{"compound": "H|Si1Ge1|Br at −1.5% strain with 5×10¹² holes per cm²", "method": "VASP (PBE, rigid bands)", "bandgap Stark shift [meV]": -75, "capacitance-equivalent oxide thickness [nm]": 1.80}
{"compound": "H|Si3|NC at +1.5% strain with 12×10¹² holes per cm²", "method": "VASP (PBE, rigid bands)", "bandgap Stark shift [meV]": -41, "voltage on the gate [V]": -1.20, "capacitance-equivalent oxide thickness [nm]": 1.76}
{"compound": "CH3|Si3|Cl with 10×10¹² electrons per cm²", "method": "VASP (PBE, rigid bands)", "bandgap Stark shift [meV]": -45, "voltage on the gate [V]": 2.54, "capacitance-equivalent oxide thickness [nm]": 1.71}